Computed values

## Cu2CeSi2, (100) thin film, slab thickness of about 8 Å
HSE12s results
calculated band gap: 0.0 eV

## AgAl [C2/m], (100) surface, 4.1 Å film
DFT-HSE06 results
calculated band gap: 0.0 eV